Simulation summary

| compound | symmetry | functional | result |
|---|---|---|---|
| SrCa5O6 | C2/m, monoclinic | r²SCAN | mass per unit volume 3.70 g/cc; energy above the convex hull of competing phases 19 meV/atom; cohesive energy of the solid 5.60 eV/atom |
| Hf4C3 | C2/m, monoclinic | r²SCAN | mass per unit volume 12.56 g/cc; energy above the convex hull of competing phases 128 meV/atom; cohesive energy of the solid 7.76 eV/atom; total DOS at the Fermi energy 0.28 per eV per atom |